{"compound": "α-cristobalite SiO2(101) with 4.9 single silanols per nm²", "system": "reaction O-ZrI3* + NH3 → O-ZrI2(NH2)* + HI (co-reactant's ligand exchange; following O-H* + ZrI4 → O-ZrI3* + HI; the grafted Zr is bonded to one O and one OH of the surface), 1.63 nm² cell", "method": "r2SCAN+rVV10", "TS bond length of the new Zr-N bond [Å]": 2.14, "TS bond length of the new H-O bond [Å]": 1.11, "TS bond length of the new H-I bond [Å]": 1.73, "TS bond length of the scissile N-H bond [Å]": 1.43, "TS bond length of the scissile O-H bond [Å]": 1.55, "TS bond length of the scissile Zr-I bond [Å]": 4.18}